First-principles data

Within r2SCAN+rVV10, CrPSe3S [No. 12] is found to have a maximum phonon wavenumber of 487 cm-1, an ω_LO,max at Γ of 479 cm-1, a mean vibrational frequency of 216 cm-1, a Debye temperature from the first moment of the phonon density of states of 414 K, a maximum phonon gap of 118 cm-1 and a ZPE of 40.1 meV/atom.
Within DFT-r2SCAN, GaAl3N4 [Pm] is found to have a maximum phonon wavenumber of 884 cm-1, an ω_LO,max at Γ of 884 cm-1, a mean vibrational frequency of 503 cm-1, a Debye temperature from the first moment of the phonon density of states of 966 K, a maximum phonon gap of 16 cm-1 and a ZPE of 93.6 meV/atom.
Co(BF4)2 [C2/c] was studied in r2SCAN+U+rVV10, where its maximum phonon wavenumber equals 1338 cm-1, its ω_LO,max at Γ equals 1338 cm-1, its mean vibrational frequency equals 452 cm-1, its Debye temperature from the first moment of the phonon density of states equals 866 K, its maximum phonon gap equals 166 cm-1 and its ZPE equals 84.0 meV/atom.
Na4MgSi2Se6 [No. 5] was studied in DFT-r2SCAN, where its maximum phonon wavenumber equals 534 cm-1, its mean vibrational frequency equals 174 cm-1, its Debye temperature from the first moment of the phonon density of states equals 334 K, its maximum phonon gap equals 98 cm-1, its ZPE equals 32.4 meV/atom and its mass-specific isochoric heat capacity at 298 K equals 0.465 J/g·K.
HgCd2S3 [No. 9] was studied in r2SCAN+rVV10, where its maximum phonon wavenumber equals 299 cm-1, its mean vibrational frequency equals 166 cm-1, its Debye temperature from the first moment of the phonon density of states equals 319 K, its maximum phonon gap equals 75 cm-1, its ZPE equals 30.9 meV/atom and its mass-specific isochoric heat capacity at 298 K equals 0.267 J/g·K.
Within DFT-r2SCAN, FeNi8 [No. 139] is found to have a maximum phonon wavenumber of 303 cm-1, a mean vibrational frequency of 214 cm-1, a Debye temperature from the first moment of the phonon density of states of 411 K, a maximum phonon gap of 0 cm-1, a ZPE of 39.8 meV/atom and a mass-specific isochoric heat capacity at 298 K of 0.389 J/g·K.
CuZn2MnS4 [No. 121] was studied in DFT-r2SCAN, where its maximum phonon wavenumber equals 340 cm-1, its mean vibrational frequency equals 205 cm-1, its Debye temperature from the first moment of the phonon density of states equals 394 K, its maximum phonon gap equals 45 cm-1, its ZPE equals 38.2 meV/atom and its mass-specific isochoric heat capacity at 298 K equals 0.480 J/g·K.
Within r2SCAN+rVV10, GeS2 [No. 72] is found to have a maximum phonon wavenumber of 455 cm-1, a mean vibrational frequency of 234 cm-1, a Debye temperature from the first moment of the phonon density of states of 449 K, a maximum phonon gap of 50 cm-1, a ZPE of 43.5 meV/atom and a mass-specific isochoric heat capacity at 298 K of 0.478 J/g·K. As measured, GeS2 (amorphous) has a Debye temperature of 170 K (low-temperature limit).
Mg2ZnS3 [No. 9] was studied in DFT-r2SCAN, where its maximum phonon wavenumber equals 418 cm-1, its ω_LO,max at Γ equals 418 cm-1, its mean vibrational frequency equals 237 cm-1, its Debye temperature from the first moment of the phonon density of states equals 455 K, its maximum phonon gap equals 19 cm-1 and its ZPE equals 44.1 meV/atom.
Zr3AlC2 MAX phase was studied in DFT-r2SCAN, where its maximum phonon wavenumber equals 627 cm-1, its mean vibrational frequency equals 314 cm-1, its Debye temperature from the first moment of the phonon density of states equals 602 K, its maximum phonon gap equals 146 cm-1, its ZPE equals 58.3 meV/atom and its mass-specific isochoric heat capacity at 298 K equals 0.372 J/g·K.
Within r2SCAN+rVV10, Zn2SnTe4 [No. 111] (remark: may be too low, without LO-TO splitting) is found to have a maximum phonon wavenumber of 209 cm-1.
Within DFT-r2SCAN, YBi2InO6 [P21/c] is found to have a maximum phonon wavenumber of 601 cm-1, an ω_LO,max at Γ of 601 cm-1, a mean vibrational frequency of 269 cm-1, a Debye temperature from the first moment of the phonon density of states of 517 K, a maximum phonon gap of 13 cm-1 and a ZPE of 50.1 meV/atom.
Within r2SCAN+rVV10, Ba2SrI6 [No. 189] is found to have a maximum phonon wavenumber of 140 cm-1, an ω_LO,max at Γ of 140 cm-1, a mean vibrational frequency of 73 cm-1, a Debye temperature from the first moment of the phonon density of states of 141 K, a maximum phonon gap of 0 cm-1 and a ZPE of 13.6 meV/atom.
Within DFT-r2SCAN, BaHf4(PO4)6 [No. 148] is found to have a maximum phonon wavenumber of 1249 cm-1, an ω_LO,max at Γ of 1247 cm-1, a mean vibrational frequency of 482 cm-1, a Debye temperature from the first moment of the phonon density of states of 926 K, a maximum phonon gap of 340 cm-1 and a ZPE of 89.7 meV/atom.
SrYCuSe2S [No. 63] was studied in DFT-r2SCAN, where its maximum phonon wavenumber equals 304 cm-1, its ω_LO,max at Γ equals 304 cm-1, its mean vibrational frequency equals 146 cm-1, its Debye temperature from the first moment of the phonon density of states equals 280 K, its maximum phonon gap equals 0 cm-1 and its ZPE equals 27.1 meV/atom.
C16H10ClN3O2Zn [No. 11] was studied in r2SCAN+rVV10, where its maximum phonon wavenumber equals 3240 cm-1, its mean vibrational frequency equals 1039 cm-1, its Debye temperature from the first moment of the phonon density of states equals 1993 K, its maximum phonon gap equals 1541 cm-1, its ZPE equals 193.2 meV/atom and its mass-specific isochoric heat capacity at 298 K equals 0.858 J/g·K.
CuIn2PS2 [No. 119] was studied in DFT-r2SCAN (remark: may be too low, without LO-TO splitting), where its maximum phonon wavenumber equals 351 cm-1.
Within DFT-r2SCAN, BaLa2FeN4 [Cmcm] (remark: has imaginary modes; may be too low, without LO-TO splitting) is found to have a maximum phonon wavenumber of 657 cm-1.
Within DFT-r2SCAN, NbNiGa [No. 216] is found to have a maximum phonon wavenumber of 304 cm-1, an ω_LO,max at Γ of 304 cm-1, a mean vibrational frequency of 206 cm-1, a Debye temperature from the first moment of the phonon density of states of 395 K, a maximum phonon gap of 0 cm-1 and a ZPE of 38.3 meV/atom.
La2MnAgAs2O2 [No. 115] was studied in DFT-r2SCAN, where its maximum phonon wavenumber equals 503 cm-1, its mean vibrational frequency equals 187 cm-1, its Debye temperature from the first moment of the phonon density of states equals 358 K, its maximum phonon gap equals 40 cm-1, its ZPE equals 34.7 meV/atom and its mass-specific isochoric heat capacity at 298 K equals 0.294 J/g·K.
Gd3FeAlS7 [P63] was studied in DFT-r2SCAN, where its maximum phonon wavenumber equals 492 cm-1, its ω_LO,max at Γ equals 491 cm-1, its mean vibrational frequency equals 203 cm-1, its Debye temperature from the first moment of the phonon density of states equals 390 K, its maximum phonon gap equals 69 cm-1 and its ZPE equals 37.8 meV/atom.
moganite (SiO2) was studied in DFT-r2SCAN, where its maximum phonon wavenumber equals 1254 cm-1, its ω_LO,max at Γ equals 1254 cm-1, its mean vibrational frequency equals 567 cm-1, its Debye temperature from the first moment of the phonon density of states equals 1088 K, its maximum phonon gap equals 224 cm-1 and its ZPE equals 105.5 meV/atom. As measured, SiO2 (amorphous) has a Debye temperature of 494 K (from elastic constants, Spectrosil fused silica, sound velocities).
Co4Ni [No. 87] was studied in DFT-r2SCAN, where its maximum phonon wavenumber equals 279 cm-1, its mean vibrational frequency equals 198 cm-1, its Debye temperature from the first moment of the phonon density of states equals 381 K, its maximum phonon gap equals 0 cm-1, its ZPE equals 36.9 meV/atom and its mass-specific isochoric heat capacity at 298 K equals 0.391 J/g·K.
BeS [P63mc] was studied in DFT-r2SCAN, where its maximum phonon wavenumber equals 674 cm-1, its ω_LO,max at Γ equals 674 cm-1, its mean vibrational frequency equals 406 cm-1, its Debye temperature from the first moment of the phonon density of states equals 778 K, its maximum phonon gap equals 125 cm-1 and its ZPE equals 75.4 meV/atom.